First-principles data

In-site-doped InAs (F-43m) with 5.6×10²⁰ Y atoms per cm³ (3.12% of that sublattice) (non-SOC calculation, ordered array of charge-neutral dopants, undoped r2SCAN+rVV10 cell parameters) was studied in HSE06 on r2SCAN geometries (remark: not checked against measurements), where its centre of the Y d level in the conduction band measured from the top of the valence band equals 2.73 eV, its E<sub>min</sub> − E<sub>VBM</sub> for the Y d level in the conduction band equals 2.73 eV, its upper edge of the Y d level in the conduction band relative to the VBM equals 2.73 eV, its proportion of states occupied in the conduction-band Y d level equals 0.0 % and its degree of localisation on Y of the Y d level in the conduction band equals 28 %.